First-principles data

Task: estimate the r²SCAN+rVV10 result for Sn3TaTe4S2Se2 (Pm, monoclinic).
Answer: density 6.148 g/cm³, mean distance to the nearest neighbour 2.690 Å, lattice constant a 6.944 Å, lattice constant b 3.787 Å, lattice constant c 13.04 Å and β of the conventional cell 90.25 °